Relaxed structures from a DFT study of interstitial Zn at the As core of the perfect 60° dislocation in GaAs (F-43m)

They can include metastable forms and reference structures, such as a clean host or a free molecule. Learned potentials proposed many of the starting structures, and made any amorphous part.

The defect in the dipole's cell (As288Ga288Zn, charge -2), relaxed in r2SCAN:
577
Lattice="18.9511 -19.7375 -0.8986 22.6495 19.7375 0.508 0 0 16.0337" pbc="T T T"
As 24.845 -0.44 -0.214
As 23.038 -3.718 0.034
Ga 18.356 -2.884 0.032
Ga 25.34 -2.877 0.029
As 16.119 -3.761 0.132
As 20.615 -16.873 0.187
Ga 22.995 -16.043 0.172
As 23.19 -13.574 0.215
Ga 25.563 -12.787 0.229
As 25.616 -10.288 0.223
Ga 20.942 -9.464 0.221
As 20.891 -7.003 0.176
As 27.965 -6.924 0.208
Ga 16.282 -6.197 0.242
Ga 23.198 -6.182 0.15
As 30.345 -3.442 0.194
As 11.163 -0.762 0.209
Ga 16.116 -16.038 0.257
As 16.278 -13.584 0.32
Ga 18.588 -12.751 0.256
As 18.636 -10.297 0.268
Ga 27.964 -9.446 0.262
Ga 30.306 -6.002 0.274
Ga 14.074 -9.462 0.395
As 14.015 -7.038 0.414
Ga 11.648 -3.121 0.432
As 11.789 -10.274 0.511
Ga 32.872 -2.743 0.492
Ga 9.468 -6.377 0.616
As 40.395 -0.444 0.648
As 7.153 -7.054 0.713
As 9.443 -3.999 0.725
As 33.496 -0.319 0.736
Ga 35.901 0.445 0.685
Ga 5.11 -2.879 0.839
As 36.454 2.868 0.831
As 5.411 -0.441 0.933
Ga 7.699 0.396 0.939
Ga 1.163 0.434 1.026
As 8.618 2.703 1.017
Ga 32.141 3.978 1.005
Ga 34.449 7.056 0.957
As 29.905 3.119 1.143
As 32.136 6.367 1.056
Ga 27.564 7.078 1.235
As 27.522 9.496 1.25
Ga 29.813 10.281 1.155
As 11.309 5.839 1.262
As 25.319 6.187 1.35
Ga 13.568 6.88 1.334
As 13.657 9.422 1.278
Ga 15.991 10.258 1.348
Ga 22.969 10.275 1.344
Ga 25.312 13.579 1.324
Zn 11.269 2.79 1.444
Ga 25.455 3.742 1.412
As 18.417 6.146 1.413
Ga 20.715 6.977 1.403
As 20.669 9.439 1.373
As 23.013 12.729 1.368
As 16.059 12.752 1.351
Ga 18.415 13.551 1.389
As 18.607 16.016 1.448
As 25.454 16.025 1.391
As 16.293 2.838 1.509
As 23.227 2.856 1.511
Ga 18.58 3.677 1.507
Ga 20.978 16.857 1.452
As 14.472 -0.524 1.595
Ga 16.709 0.389 1.707
Ga 23.644 0.418 1.746
As 21.396 -0.448 1.774
As 28.285 -0.359 1.776
Ga 21.816 -2.888 2.008
As 19.542 -3.723 2.054
As 26.619 -3.662 2.076
Ga 14.955 -2.903 2.11
Ga 28.96 -2.775 2.127
Ga 30.272 0.911 2.062
As 17.185 -16.89 2.247
Ga 19.523 -16.033 2.206
Ga 22.049 -12.75 2.224
As 22.105 -10.281 2.225
Ga 24.438 -9.466 2.218
As 17.437 -7.02 2.241
As 24.403 -6.987 2.168
Ga 19.716 -6.176 2.171
Ga 26.728 -6.145 2.191
As 19.713 -13.576 2.252
Ga 15.187 -12.726 2.338
As 29.116 -10.309 2.287
Ga 17.497 -9.464 2.276
As 31.479 -6.893 2.309
As 15.208 -10.292 2.375
Ga 12.872 -6.216 2.44
Ga 10.698 0.502 2.382
Ga 10.646 -9.493 2.539
Ga 33.852 -6.128 2.451
As 12.756 -3.792 2.465
As 34.01 -3.64 2.503
As 10.618 -7.092 2.602
Ga 36.44 -2.867 2.562
Ga 6.057 -6.205 2.736
Ga 8.424 -3.053 2.742
As 36.952 -0.434 2.678
Ga 39.331 0.416 2.665
As 6.13 -3.784 2.818
Ga 32.569 0.735 2.784
As 8.603 -0.654 2.87
Ga 35.461 3.796 2.855
As 35.543 6.219 2.938
As 2.227 -0.423 3.032
As 33.171 3.091 2.978
Ga 4.608 0.428 3.063
As 5.156 2.852 3.083
Ga 7.603 3.595 3.06
As 7.772 6.097 3.131
Ga 10.172 6.897 3.138
Ga 31.002 7.132 3.083
As 30.973 9.534 3.139
Ga 28.765 3.917 3.164
As 28.725 6.324 3.223
As 14.917 6.155 3.347
As 24.113 9.454 3.342
Ga 12.488 10.308 3.252
Ga 26.391 10.306 3.271
As 26.413 12.737 3.313
As 12.909 2.727 3.39
As 26.608 2.917 3.423
As 21.893 6.158 3.414
Ga 17.224 6.985 3.4
Ga 24.166 7.007 3.359
As 17.194 9.459 3.36
Ga 19.515 10.272 3.377
As 19.571 12.735 3.392
Ga 21.897 13.565 3.385
As 22.081 16.02 3.448
Ga 24.414 16.885 3.425
As 19.797 2.856 3.544
Ga 15.124 3.682 3.525
Ga 22.06 3.701 3.502
Ga 13.572 0.309 3.687
Ga 20.197 0.408 3.738
Ga 27.057 0.5 3.728
As 17.948 -0.445 3.772
As 24.844 -0.435 3.795
As 23.035 -3.715 4.04
Ga 18.363 -2.878 4.041
Ga 25.337 -2.874 4.036
As 16.125 -3.75 4.131
As 20.619 -16.871 4.204
Ga 23.002 -16.04 4.193
As 23.195 -13.571 4.227
Ga 25.572 -12.787 4.226
As 25.616 -10.289 4.232
Ga 20.942 -9.462 4.226
As 20.89 -7.001 4.18
As 27.964 -6.926 4.222
Ga 16.287 -6.186 4.242
Ga 23.197 -6.18 4.157
As 30.341 -3.441 4.202
Ga 16.115 -16.036 4.265
As 16.278 -13.582 4.327
Ga 18.587 -12.747 4.263
As 18.635 -10.293 4.273
Ga 27.962 -9.45 4.275
Ga 30.304 -6.002 4.283
Ga 14.078 -9.466 4.392
As 14.026 -7.044 4.407
As 11.792 -10.272 4.515
Ga 11.705 -2.875 4.518
Ga 32.869 -2.743 4.5
Ga 9.495 -6.264 4.62
As 11.476 -0.46 4.593
As 7.186 -7.005 4.716
As 9.503 -3.862 4.719
As 40.397 -0.442 4.662
As 33.493 -0.319 4.743
Ga 35.899 0.446 4.693
As 36.453 2.869 4.838
Ga 5.172 -2.847 4.858
As 5.732 -0.443 5.046
Ga 1.165 0.434 5.042
Ga 8.215 0.352 5.032
Ga 32.138 3.98 5.012
Ga 34.448 7.059 4.962
As 8.866 2.767 5.053
As 32.136 6.369 5.063
As 29.904 3.122 5.15
Ga 11.452 3.547 5.206
As 11.323 6.06 5.206
Ga 27.573 7.095 5.245
Ga 29.832 10.32 5.164
Ga 13.674 6.916 5.325
As 13.666 9.443 5.282
As 27.539 9.517 5.258
Ga 25.332 13.594 5.337
Ga 25.46 3.75 5.423
As 18.431 6.164 5.421
As 25.328 6.197 5.359
Ga 20.726 6.991 5.415
As 20.678 9.451 5.382
Ga 16.004 10.267 5.356
Ga 22.979 10.286 5.355
As 23.029 12.742 5.38
As 16.064 12.757 5.361
Ga 18.42 13.553 5.401
As 25.502 16.042 5.41
As 16.38 2.829 5.539
As 23.232 2.862 5.526
As 18.61 16.018 5.46
Ga 20.981 16.859 5.465
Ga 18.637 3.703 5.552
As 14.731 -0.528 5.743
As 21.397 -0.443 5.792
As 28.284 -0.359 5.783
Ga 16.902 0.409 5.829
Ga 23.645 0.421 5.758
Ga 21.819 -2.884 6.018
As 19.548 -3.725 6.061
As 26.617 -3.661 6.084
Ga 28.957 -2.775 6.136
Ga 30.269 0.913 6.066
Ga 19.522 -16.028 6.214
Ga 22.05 -12.744 6.23
As 22.103 -10.277 6.232
Ga 24.437 -9.466 6.226
As 17.437 -7.017 6.245
As 24.402 -6.987 6.176
Ga 19.716 -6.176 6.177
Ga 26.727 -6.144 6.202
Ga 15.016 -2.933 6.162
As 17.185 -16.887 6.256
As 19.713 -13.571 6.258
Ga 15.185 -12.722 6.343
As 29.124 -10.332 6.3
Ga 17.495 -9.459 6.28
As 31.478 -6.898 6.318
As 15.207 -10.289 6.379
Ga 12.897 -6.247 6.438
As 12.811 -3.838 6.442
Ga 10.645 -9.481 6.535
Ga 33.85 -6.13 6.461
As 34.006 -3.642 6.511
As 10.624 -7.079 6.591
Ga 36.437 -2.866 6.57
Ga 6.082 -6.194 6.75
As 36.949 -0.434 6.686
Ga 12.655 0.283 6.723
Ga 39.329 0.418 6.673
As 6.164 -3.768 6.842
Ga 8.467 -3.072 6.792
Ga 32.563 0.736 6.788
Ga 35.456 3.798 6.859
As 35.541 6.221 6.943
As 2.255 -0.422 7.029
Ga 4.645 0.423 7.034
As 33.169 3.091 6.983
As 9.068 -0.721 7.096
As 5.209 2.85 7.075
Ga 7.684 3.598 7.07
As 7.774 6.097 7.141
Ga 31.004 7.135 7.089
As 30.975 9.537 7.145
As 12.624 2.729 7.236
Ga 28.767 3.917 7.173
As 28.727 6.325 7.232
Ga 10.16 6.868 7.224
Ga 12.493 10.302 7.266
Ga 26.402 10.316 7.279
As 26.433 12.749 7.324
As 26.61 2.918 7.434
Ga 15.004 3.566 7.443
As 14.878 6.074 7.363
As 21.899 6.163 7.425
Ga 17.201 6.937 7.41
Ga 24.172 7.014 7.369
As 17.176 9.424 7.37
As 24.122 9.462 7.351
Ga 19.502 10.251 7.387
As 19.566 12.72 7.402
Ga 21.894 13.559 7.394
Ga 24.426 16.886 7.429
Ga 22.079 3.708 7.527
As 22.088 16.017 7.456
As 19.825 2.849 7.574
Ga 27.059 0.501 7.737
As 24.846 -0.434 7.807
Ga 20.254 0.408 7.796
As 18.026 -0.459 7.864
As 23.038 -3.714 8.049
Ga 25.34 -2.873 8.047
Ga 18.382 -2.9 8.061
As 20.636 -16.867 8.201
Ga 23.029 -16.039 8.184
As 23.196 -13.57 8.231
Ga 25.57 -12.787 8.245
As 25.616 -10.29 8.239
Ga 20.938 -9.456 8.233
As 20.889 -6.997 8.188
As 27.965 -6.935 8.228
Ga 23.196 -6.178 8.164
As 16.148 -3.774 8.183
As 30.338 -3.446 8.209
Ga 16.104 -16.033 8.265
As 16.276 -13.581 8.33
Ga 18.583 -12.741 8.266
As 18.632 -10.288 8.277
Ga 27.965 -9.461 8.288
Ga 16.299 -6.2 8.261
Ga 30.303 -6.008 8.293
Ga 14.081 -9.474 8.403
As 14.034 -7.057 8.42
As 11.205 -0.608 8.4
As 11.789 -10.27 8.515
Ga 11.704 -2.994 8.457
Ga 32.864 -2.746 8.507
Ga 9.492 -6.341 8.634
As 7.177 -7.033 8.729
As 9.507 -3.96 8.747
As 40.405 -0.442 8.662
As 33.482 -0.32 8.748
Ga 35.885 0.447 8.695
As 36.445 2.869 8.842
Ga 5.172 -2.854 8.873
Ga 1.181 0.436 9.035
Ga 32.14 3.979 9.02
Ga 34.447 7.061 8.967
As 5.703 -0.439 9.052
Ga 8.138 0.337 9.066
As 8.813 2.742 9.12
As 32.136 6.368 9.069
As 29.907 3.118 9.158
Ga 29.825 10.298 9.174
Ga 11.368 3.386 9.273
As 11.322 5.96 9.257
Ga 13.655 6.883 9.343
Ga 27.57 7.087 9.255
As 13.658 9.417 9.292
As 27.533 9.506 9.267
Ga 25.331 13.59 9.344
Ga 25.466 3.748 9.438
As 18.404 6.125 9.43
As 25.326 6.193 9.369
Ga 20.706 6.967 9.421
As 20.667 9.432 9.391
Ga 15.997 10.251 9.364
Ga 22.971 10.276 9.362
As 16.058 12.745 9.368
As 23.026 12.733 9.387
Ga 18.415 13.547 9.407
As 25.5 16.039 9.418
As 14.446 -0.647 9.52
As 16.252 2.776 9.51
As 23.242 2.857 9.543
Ga 18.548 3.651 9.526
As 18.608 16.013 9.465
Ga 20.981 16.858 9.467
As 21.431 -0.452 9.829
As 28.287 -0.361 9.792
Ga 16.639 0.308 9.754
Ga 23.669 0.42 9.785
Ga 21.83 -2.895 10.037
As 19.559 -3.732 10.085
As 26.62 -3.664 10.092
Ga 28.959 -2.776 10.145
Ga 30.272 0.911 10.08
Ga 19.507 -16.022 10.199
Ga 22.044 -12.735 10.233
As 22.1 -10.271 10.236
Ga 24.434 -9.46 10.232
As 24.401 -6.983 10.181
Ga 19.722 -6.183 10.195
Ga 26.729 -6.147 10.209
Ga 14.987 -2.913 10.188
As 17.173 -16.886 10.251
As 19.708 -13.566 10.26
As 29.123 -10.347 10.311
Ga 17.499 -9.47 10.294
As 17.445 -7.031 10.261
As 31.475 -6.908 10.326
Ga 15.187 -12.731 10.353
As 15.21 -10.301 10.388
Ga 12.882 -6.262 10.439
As 12.788 -3.858 10.445
Ga 10.646 -9.512 10.549
Ga 33.846 -6.137 10.467
As 34.001 -3.646 10.516
As 10.621 -7.117 10.611
Ga 36.43 -2.87 10.572
As 36.934 -0.435 10.684
Ga 39.305 0.421 10.658
Ga 6.078 -6.201 10.757
Ga 8.473 -3.088 10.791
Ga 32.567 0.736 10.801
As 6.164 -3.773 10.852
Ga 35.459 3.798 10.868
As 35.541 6.22 10.949
As 2.246 -0.421 11.032
As 33.171 3.091 10.992
As 9.066 -0.727 11.096
Ga 4.636 0.43 11.051
As 5.185 2.858 11.093
Ga 7.649 3.604 11.13
Ga 31.002 7.123 11.099
Ga 28.772 3.911 11.183
As 7.763 6.098 11.161
As 28.725 6.318 11.24
As 30.971 9.523 11.154
As 12.675 2.647 11.333
Ga 10.157 6.847 11.254
Ga 12.49 10.288 11.279
Ga 26.395 10.308 11.287
As 26.428 12.743 11.332
Ga 13.211 0.16 11.424
As 26.617 2.912 11.444
As 14.877 6.091 11.381
As 21.885 6.151 11.432
Ga 17.199 6.939 11.42
Ga 24.161 7.004 11.376
As 17.175 9.423 11.379
As 24.114 9.453 11.359
Ga 19.5 10.249 11.394
As 19.564 12.718 11.408
Ga 21.891 13.556 11.4
Ga 24.418 16.885 11.433
Ga 14.984 3.596 11.463
Ga 22.042 3.693 11.52
As 22.082 16.014 11.459
As 19.772 2.84 11.559
As 17.928 -0.469 11.79
As 24.861 -0.439 11.824
Ga 20.178 0.395 11.767
Ga 27.072 0.497 11.753
As 23.046 -3.721 12.065
Ga 18.363 -2.895 12.066
Ga 25.346 -2.878 12.059
As 20.589 -16.867 12.19
Ga 22.959 -16.017 12.17
As 23.185 -13.555 12.232
As 25.612 -10.275 12.243
Ga 20.941 -9.464 12.247
As 20.893 -7.005 12.204
As 27.966 -6.935 12.234
Ga 23.2 -6.184 12.178
As 16.139 -3.796 12.172
As 30.342 -3.445 12.217
Ga 16.114 -16.036 12.278
As 16.276 -13.582 12.345
Ga 25.562 -12.766 12.259
Ga 18.585 -12.749 12.279
As 18.634 -10.296 12.293
Ga 27.967 -9.461 12.3
Ga 16.292 -6.221 12.271
Ga 30.304 -6.007 12.3
Ga 14.081 -9.488 12.409
As 14.028 -7.074 12.417
As 11.161 -0.645 12.415
As 11.791 -10.286 12.53
Ga 11.654 -3.024 12.453
Ga 32.868 -2.745 12.516
Ga 9.478 -6.365 12.642
As 7.163 -7.049 12.738
As 40.359 -0.444 12.65
Ga 35.898 0.447 12.708
As 9.471 -3.985 12.76
As 33.492 -0.319 12.76
Ga 5.155 -2.857 12.876
As 36.451 2.871 12.852
Ga 1.108 0.441 13.003
Ga 32.142 3.974 13.031
Ga 34.449 7.048 12.979
As 5.684 -0.446 13.057
Ga 8.14 0.335 13.074
As 8.797 2.744 13.147
As 32.136 6.362 13.079
As 29.91 3.114 13.169
Ga 29.817 10.284 13.18
Ga 11.389 3.396 13.329
As 11.313 5.965 13.293
Ga 27.565 7.078 13.261
As 13.653 9.417 13.307
As 27.525 9.497 13.275
Ga 25.455 3.74 13.437
As 18.401 6.133 13.442
As 25.319 6.186 13.374
Ga 13.646 6.881 13.367
Ga 20.704 6.968 13.431
As 20.665 9.432 13.399
Ga 15.992 10.248 13.375
Ga 22.967 10.273 13.37
As 16.054 12.743 13.376
As 23.02 12.73 13.394
Ga 18.409 13.544 13.413
Ga 25.324 13.584 13.351
As 25.488 16.033 13.421
As 16.249 2.811 13.53
As 23.225 2.853 13.536
Ga 18.548 3.662 13.538
As 18.597 16.011 13.469
Ga 20.965 16.853 13.467
As 14.466 -0.589 13.613
Ga 16.688 0.363 13.737
As 21.393 -0.453 13.805
As 28.294 -0.363 13.806
Ga 23.641 0.415 13.775
Ga 21.819 -2.893 14.038
As 19.546 -3.73 14.087
As 26.624 -3.664 14.102
Ga 14.96 -2.954 14.142
Ga 30.277 0.909 14.096
Ga 19.519 -16.033 14.223
Ga 22.045 -12.747 14.249
Ga 24.437 -9.466 14.247
As 24.404 -6.988 14.195
Ga 19.717 -6.182 14.201
Ga 26.73 -6.146 14.216
Ga 28.964 -2.778 14.155
As 17.182 -16.89 14.269
As 19.71 -13.575 14.274
As 22.103 -10.28 14.251
As 29.12 -10.345 14.318
Ga 17.497 -9.471 14.307
As 17.439 -7.03 14.276
As 31.477 -6.9 14.333
Ga 15.186 -12.724 14.367
As 15.204 -10.29 14.407
Ga 12.886 -6.285 14.438
As 12.769 -3.882 14.429
Ga 33.848 -6.131 14.476
As 34.007 -3.643 14.526
Ga 10.643 -9.518 14.558
As 10.617 -7.123 14.619
Ga 36.437 -2.867 14.584
As 36.949 -0.434 14.7
Ga 39.327 0.417 14.685
Ga 6.069 -6.211 14.763
Ga 8.442 -3.094 14.794
Ga 32.574 0.736 14.812
As 6.139 -3.784 14.856
Ga 35.463 3.796 14.881
As 2.138 -0.423 14.998
Ga 4.468 0.453 14.959
As 33.175 3.092 15.004
As 35.543 6.219 14.964
As 5.095 2.858 15.054
Ga 7.529 3.632 15.097
Ga 31 7.119 15.107
As 8.93 -0.719 15.153
Ga 28.765 3.908 15.188
As 7.761 6.117 15.154
As 28.722 6.315 15.247
As 30.967 9.518 15.162
Ga 10.182 6.841 15.329
Ga 12.483 10.297 15.292
Ga 26.392 10.305 15.294
As 26.419 12.738 15.339
As 12.643 2.696 15.422
As 26.607 2.911 15.447
As 14.866 6.096 15.407
As 21.889 6.154 15.438
Ga 17.189 6.94 15.433
Ga 24.163 7.003 15.382
As 17.173 9.424 15.389
As 24.113 9.452 15.366
Ga 19.497 10.248 15.403
As 19.558 12.716 15.415
Ga 21.883 13.552 15.406
Ga 24.39 16.875 15.43
Ga 13.209 0.305 15.463
Ga 14.963 3.601 15.5
Ga 22.053 3.697 15.523
As 22.062 16.01 15.462
As 19.789 2.848 15.561
As 17.933 -0.453 15.788
Ga 20.186 0.403 15.765
Ga 27.059 0.496 15.753
